Simulation summary

Within PBEsol on r2SCAN geometries, a recoiling Si atom in Si (silicon) [Fd-3m] (bonded to 4 Si, 144-atom cell at 0 K, kicked about 3° off [-3-1-1], 57° from pointing at a bonded neighbour, on a line that passes 0.2 Å from the Si atom 4.5 Å ahead, one trajectory after a recoil of 22.6 eV) (remark: not checked against measurements) is found to have a trajectory's peak potential energy above that of the defect-free crystal of 15.58 eV.

A recoiling Al atom in Al2O3 (aluminum oxide) (corundum structure, bonded to 6 O, 190-atom cell at 0 K, kicked along [1 -0.81 -0.19 -0.49], 39° from pointing at a bonded neighbour, on a line that passes 0.7 Å from the Al atom 3.1 Å ahead, one trajectory after a recoil of 56.3 eV) was studied in PBEsol on r2SCAN geometries (remark: not checked against measurements), where its trajectory's peak potential energy above that of the defect-free crystal equals 37.30 eV.